DFT results

formula  case  method  remark  result
bare Rh(111) surface  O atom (bonded to Mo) of intact adsorbed MoOCl4, adsorbed at an areal density of 1.01/nm²  r2SCAN ΔSCF on r2SCAN+rVV10 geometries  not checked against measurements; at best metastable, as a reacted form is lower; a charge-transfer final state, so the main line may lie higher  ΔBE(O 1s) vs. O bonded to Mo in MoOCl4(g) (adsorbate-free surface work function Φ added) -3.99 eV; O 1s BE shift due to final-state effects, referenced to O bound to Mo in MoOCl4 vapor (WF of the adsorbate-free surface added to the BE) -2.67 eV
amorphous In-Ga-Zn oxide (In:Ga:Zn = 2:1:1)  hydroxyl's O at interstitial H (charge +1)  HSE06 ΔSCF on r2SCAN geometries  a learned potential made the glass; without the cell's charged background, about 0.2 eV higher per unit of positive charge; some sites aren't minima in HSE06; some sites include a lasting rearrangement of the glass  mean O 1s binding-energy shift of the 3 sites coordinated by 1 In and 2 Zn, referenced to the mean for O in the defect-free film 1.49 eV
m-HfO2(001) on a-SiO2  O atom (bonded to 2 Hf at 1.92 to 1.97 Å with an angle of 109°; 3.2 Å from the defect's centre; 0.3 Å into the monoclinic HfO2 from the interface) at an O vacancy (charge -2; 3.5 Å into the monoclinic HfO2 from the interface) in a stack  HSE06 ΔSCF  atoms' shifts narrowly missed their lab check; one small model of the interface  ΔBE (O 1s, same atom, with defect minus without) -1.39 eV
a-Al2O3 between two W(110) contacts (6.2 extra O/nm²)  added O atom (bonded to 3 W at 2.06 to 2.17 Å and 1 Al at 2.17 Å; 1.4 Å outside the electrode's outer plane) at interstitial O (1.4 Å outside the electrode's outer plane) in a stack  PBEsol ΔSCF on r2SCAN geometries  atoms' shifts narrowly missed their lab check; one small model of the interface; the stack has a lower, rebuilt form; the shift's zero is unsure by a few tenths of an eV  O 1s binding energy shift with respect to the average in defect-free amorphous Al2O3 at 3–5.5 Å from the metal -1.10 eV; initial-state component of the O 1s CLS vs. the mean line in defect-free a-Al2O3 at 3–5.5 Å from the metal 0.66 eV; total minus initial-state O 1s binding-energy shift, both referenced to the average 3–5.5 Å from the metal in amorphous Al2O3 without the defect -1.76 eV
amorphous Hf0.5Zr0.5O2 on amorphous SiO2  O atom (bonded to 3 Hf at 1.99 to 2.27 Å; 3.3 Å from the defect's centre; 4.3 Å into the amorphous Hf0.5Zr0.5O2 from the interface) at interstitial H (charge -2; spin moment 1 μB; 4.5 Å into the amorphous Hf0.5Zr0.5O2 from the interface) in a stack  r2SCAN ΔSCF on HSE06 geometries  atoms' shifts narrowly missed their lab check; one small model of the interface; the mean of any spin-split line; includes a wider rearrangement of the stack  ΔE_B(O 1s) referenced to the average line position inside the a-Hf0.5Zr0.5O2 layer without the defect -0.70 eV
hydroxylated monoclinic HfO2(-111) surface (2.3 terminal OH/nm², 2.3 bridging OH/nm²)  O atom (in C6H15O3Ti; bonded to C and Ti, and to Hf of the surface) of the adsorbed product of the step O-Ti(OiPr)3* + H2O → O-Ti(OH)(OiPr)2* + iPrOH (earlier: Ti(OiPr)4 binds at O-H and loses OiPr as iPrOH), adsorbed at an areal density of 0.76/nm²  HSE06 ΔSCF on r2SCAN+rVV10 geometries  not checked against measurements; the product may have lower forms  O 1s XPS chemical shift vs. O bonded to C and Ti in gaseous Ti(O-i-Pr)4 0.18 eV
amorphous In-Zn-O with In:Zn = 2:1  O atom (neighbours Zn at 2.02 Å (which has 3 O), In at 2.16 Å (5 O), In at 2.20 Å (6 O), In at 2.24 Å (6 O); 3.2 Å from the defect) at interstitial H (charge -1; as H on metal; nearest metals Zn at 1.6 Å, Zn at 1.7 Å, In at 2.9 Å, In at 3.3 Å and Zn at 3.6 Å)  LAK ΔSCF on r2SCAN geometries  not checked against measurements; a learned potential made the glass; usually not the lowest form at this charge; includes a lasting rearrangement of the glass; without the cell's charged background, about 0.2 eV higher per unit of positive charge  ΔE_B(O 1s) with respect to the pristine-film O average 0.28 eV
monoclinic Ga2O3  germanium atom occupying a gallium lattice site neighboring a beryllium atom occupying a gallium lattice site, charge 0, on the Ga site with 4 O at 1.84 to 1.87 Å, atom: O with 1 Be at 1.73 Å, 1 Ge at 1.76 Å and 1 Ga at 2.00 Å, 1.7 Å from the defect  PBEsol ΔSCF on r2SCAN geometries  such values missed their lab check  O 1s XPS chemical shift vs. the equivalent site in the defect-free crystal 0.24 eV; O 1s core-level shift with respect to the site-averaged pristine bulk value 0.35 eV
SiO2 on the polar planes of GaN  O atom (bonded to 1 Si at 1.61 Å and 1 Ga at 1.83 Å with an angle of 155°; 3.0 Å from the defect's centre; 1.0 Å into the amorphous SiO2 from the interface at the Ga face (0001) of GaN) at a Ga dangling bond (backed by three N) with added Cl (charge 0; 0.1 Å into the amorphous SiO2 from the interface at the Ga face (0001) of GaN) in a stack  PBEsol ΔSCF on HSE06 geometries  atoms' shifts narrowly missed their lab check; one small model of the interface  ΔBE (O 1s, same atom, with defect minus without) -0.04 eV; O 1s binding-energy shift excluding final-state screening, vs. the same atom with no defect 0.21 eV; final-state contribution to the O 1s core-level shift relative to the same atom without the defect -0.25 eV
A-type La2O3  vacant oxygen site neighboring a germanium atom occupying a lanthanum lattice site, charge +3, on the O site with 6 La at 2.73 Å and the O site with 4 La at 2.37 to 2.45 Å, atom: O with 1 Ge at 1.78 Å and 3 La at 2.52 to 2.90 Å, 1.8 Å from the defect  PBEsol ΔSCF on r2SCAN geometries  such values missed their lab check  O 1s XPS chemical shift vs. the equivalent site in the defect-free crystal 1.35 eV; O 1s core-level shift with respect to the site-averaged pristine bulk value 1.48 eV
amorphous HfO2 and amorphous SiO2 between TiN(001) electrodes with 1.7 more O per nm²  O atom (bonded to 2 Hf at 2.05 to 2.14 Å and 1 Ti at 2.06 Å; 2.8 Å from the defect's centre; 2.1 Å into the amorphous HfO2 from the electrode's outer plane) at an N vacancy (in the electrode's outer plane against the amorphous HfO2) in a stack  PBEsol ΔSCF on r2SCAN geometries  atoms' shifts narrowly missed their lab check; one small model of the interface; the stack has a lower, rebuilt form  ΔBE (O 1s, same atom, with defect minus without) 0.11 eV; O 1s binding-energy shift excluding final-state screening, vs. the same atom with no defect 0.15 eV; final-state contribution to the O 1s core-level shift relative to the same atom without the defect -0.04 eV
monoclinic HfO2(010) between TiN(001) electrodes with 3.7 more O per nm²  O atom (bonded to 1 Si at 1.69 Å and 3 Hf at 2.28 to 2.50 Å; bonded to the added Si; 4.2 Å into the monoclinic HfO2(010) from the electrode's outer plane) at Si on Hf's site (3.6 Å into the monoclinic HfO2(010) from the electrode's outer plane) in a stack  LAK ΔSCF on r2SCAN geometries  atoms' shifts narrowly missed their lab check; one small model of the interface; includes a wider rearrangement of the stack; the shift's zero is unsure by a few tenths of an eV  binding-energy shift of the O 1s photoelectron line from its mean position in defect-free m-HfO2(010) at 3–5.5 Å from the metal 0.94 eV
a-In–Ga–Zn–O with cation ratio In:Ga:Zn = 1:2:1  O atom (of a hydroxyl; neighbours Ga at 1.87 Å (which has 4 O), Ga at 1.89 Å (5 O); H at 1.016 Å; 1.02 Å from the defect) at interstitial H (charge +1; as a hydroxyl; nearest metals Ga at 2.3 Å, Ga at 2.6 Å, In at 2.7 Å, Ga at 2.8 Å and In at 3.0 Å)  LAK ΔSCF on r2SCAN geometries  a learned potential made the glass; without the cell's charged background, about 0.2 eV higher per unit of positive charge  ΔE_B(O 1s) with respect to the pristine-film O average 1.39 eV
Si(001)–HfSiO4 interface  O atom (bonded to 2 Si at 1.61 to 1.68 Å with an angle of 135°; 1.6 Å from the defect's centre; 0.1 Å into the Si from the interface) at a Si dangling bond (backed by two Si and one O) (charge +1; 1.0 Å into the Si from the interface) in a stack  HSE06 ΔSCF  atoms' shifts narrowly missed their lab check; one small model of the interface  ΔBE (O 1s, same atom, with defect minus without) 0.78 eV
(001) silicon with Hf0.5Zr0.5O2 over an interlayer of SiO2  O atom (bonded to 2 Si at 1.63 Å with an angle of 169°; 4.6 Å from the defect's centre; 0.2 Å into the Si from the Si/SiO2 interface at the channel's lower face) at an O vacancy (charge 0; 2.3 Å into the amorphous SiO2 from the SiO2/Hf0.5Zr0.5O2 interface nearest the channel's lower face) in a stack  PBEsol ΔSCF on HSE06 geometries  atoms' shifts narrowly missed their lab check; one small model of the interface; includes a wider rearrangement of the stack; includes this model's interface dipole  E_B(O 1s) − mean E_B(O 1s, interior of defect-free a-SiO2 on the upper channel face) -1.09 eV; O 1s initial-state shift relative to the mean line in the amorphous SiO2 atop the channel, without the defect -0.08 eV; relaxation (final-state) component of the O 1s BE shift with respect to the mean line in the undefected amorphous SiO2 on the channel's upper face -1.01 eV
α-quartz SiO2  lithium interstitial neighboring an aluminum atom occupying a silicon lattice site, charge 0, atom: O with 1 Si at 1.60 Å, 1 Al at 1.77 Å and 1 Li at 1.92 Å, 1.8 Å from the defect  r2SCAN ΔSCF  such values missed their lab check  O 1s XPS chemical shift relative to the defect-free host -0.74 eV; initial-state component of the oxygen 1s XPS chemical shift, referenced to the defect-free host -0.64 eV; final-state relaxation contribution to the O 1s BE shift from the perfect-lattice value -0.10 eV